First-principles data

Calculations on the (100) surface of Zn3S2Se (space group Imm2) (3.9 Å film) with PBE0@PBE yield a calculated energy band gap of 4.6 eV. Calculations on monoclinic BiSb$_3$Se$_2$Te$_4$ (space group Cm) with r²SCAN+D4 (remark: doubtful: the gap is so narrow that the bands may be inverted) yield a m$_h$* (harmonic average over directions) of 0.314 m0. With MACE-MPA-0 (machine-learned potential), we obtain for Hf3ZrO4S2Te2 (space group P1) a G$_{VRH}$ of 33.75 GPa, a Hill-averaged Young's modulus of 92.09 GPa, a maximum zone-centre vibrational frequency of the computational cell of 465.4 cm⁻¹, a formation energy referenced to the P21 phases of Zr$_2$O$_2$STe and Hf$_2$O$_2$STe of -3.127 meV atom⁻¹, a Poisson's ratio (Hill) of 0.364 and a speed of sound (longitudinal, polycrystalline) of 4.356 km s⁻¹. With HSEsol, we obtain for Pb2TeS (space group P4/mmm) (remark: doubtful: it includes the strain energy of another functional's geometry) a formation energy referenced to the Fm$\bar{3}$m phases of PbS and PbTe of 95.51 meV atom⁻¹. With DFT (LDA), we obtain for hexagonal Mo$_3$InSe$_3$ (space group P6$_3$/m) a volume of 21 Å3/atom. With SevenNet-l3i5 (machine-learned potential), we obtain for the (100) surface of K2S3 (space group Cmc21) (7.1 Å film) a surface energy per unit area of 0.2 J m⁻². With DFT (PBEsol), we obtain for cubic Li$_6$CdBr$_8$ (space group Fm$\bar{3}$m) (remark: doubtful) a m$_h$* (harmonic average over directions) of 1.151 m0. Calculations on the orthorhombic Mg$_2$HgZnO$_4$(010) surface (space group Amm2) (15.9 Å thick layer) with PBE+D3 yield an electron affinity of 5.1 eV. Calculations on monoclinic Au$_3$CuSn$_4$ (space group C2/m) with PET-OMAD-S (machine-learned potential) yield an enthalpy of formation of -0.2 eV/atom. With DFT (PBEsol), we obtain for a (0001) slab of CoNi$_2$ (film thickness ~12 Å, {111}-oriented with respect to the parent cubic axes, Pt in place of the outermost Ni) a work function φ of 5.3 eV. With PBEsol+D3(BJ), we obtain for hexagonal AlBNP (space group P$\bar{6}$m2) a calculated energy band gap of 0.0 eV. Calculations on the cubic ZrCoBi(110) surface (space group F$\bar{4}$3m) (4.3 Å thick layer) with DFT (PBEsol) yield an ionization potential (IP) of 4.0 eV. With r²SCAN+D3(BJ), we obtain for the rhombohedral LuGaO$_3$(11$\bar{2}$0) surface (space group R3c) (8.1 Å thick layer) an electron affinity of 3.6 eV. Calculations on the monoclinic Pd$_2$GeSi(001) surface (space group P2$_1$) (16.1 Å thick layer) with DFT (PBE) (remark: doubtful: the cells may differ in a second way, such as a distortion that only some of them made, so their differences needn't come from the stated change) yield a N(E) within ~0.2 eV of E$_F$ of 0.349 states/eV per atom. With DFT (r2SCAN), we obtain for the tetragonal LaPd$_2$Sb$_2$(100) surface (space group P4/nmm) (9.3 Å thick layer) a work function φ of 4.1 eV. With DFT (PBE), we obtain for trigonal Ga$_2$AlAs$_3$ (space group P3m1) a unit-cell parameter a of 4.072 Å, a lattice parameter c of 9.967 Å, a mass per unit volume of 4.540 g/cm^3, an average nearest-neighbor distance ⟨d$_{NN}$⟩ of 2.490 Å and a minimum interatomic distance of 2.485 Å.